Simulation summary

With PBE, we obtain for Bi1 S2 Tl1 in R-3m (+1.5% biaxial strain in (0001), no Poisson relaxation) a calculated VBM–CBM gap of 0.53 eV. In experiments on unstrained Bi1 S2 Tl1 (R-3m), the band gap is 0.4 eV. With HSE06, we obtain for a 2D sheet of S3 Se3 Sn2 Ti1 a calculated VBM–CBM gap of 0.87 eV. With PBE+D3(BJ), we obtain for SrPbSn2O6 in Pmm2 (on the lattice of BaPbSn2O6) a calculated VBM–CBM gap of 0.64 eV. Calculations on Pd1 Si1 in Pmmn (at p = 1.5 GPa) with PBEsol yield a calculated VBM–CBM gap of 0.00 eV. Experimentally, Pd1 Si1 (B31, Pnma) at ambient pressure has a band gap of 0 eV (a metal, no gap). Calculations on Ga3AlPSb3 in P3m1 with WC yield a calculated VBM–CBM gap of 0.00 eV. Calculations on C1 N1 Ti2 in R-3m (+3% biaxial strain in (0001), no Poisson relaxation) with PBE yield a calculated VBM–CBM gap of 0.00 eV. With PBE0@PBE, we obtain for Hf1 O4 Sn1 in P-4m2 a calculated VBM–CBM gap of 4.09 eV. Calculations on B4 Co2 Fe1 Ni1 in Amm2 (+2.4% axial strain in the [001] direction) with PBEsol yield a calculated VBM–CBM gap of 0.00 eV. Calculations on O4 Si1 Sn1 in Cmmm (shear strain of +4.5% between the [010] and [100] directions) with PBE0@PBE yield a calculated VBM–CBM gap of 4.77 eV. Calculations on quartz-type BeF2 in P3121 with PBE yield a calculated VBM–CBM gap of 8.23 eV. Calculations on Au4AsF in P-43m with PBE yield a calculated VBM–CBM gap of 0.30 eV. With PBE, we obtain for MgZn5O6 in P-3m1 (-1% uniaxial strain along [11-20]) a calculated VBM–CBM gap of 1.07 eV. Calculations on Co2 Fe1 Ni3 in C2/m with LDA yield a calculated VBM–CBM gap of 0.00 eV. Calculations on Li2 Nb1 O6 Ta1 in Fm-3m (at p = 7.5 GPa) with mBJ yield a calculated VBM–CBM gap of 3.15 eV. Calculations on Ni6 Sb1 Te2 in I4mm (biaxial ε∥ = +1%, (110) plane) with PBEsol yield a calculated VBM–CBM gap of 0.00 eV. Calculations on Cd1 Pb1 Te2 in C2/m (biaxial ε∥ = -0.5%, (001) plane) with PBEsol yield a calculated VBM–CBM gap of 0.00 eV.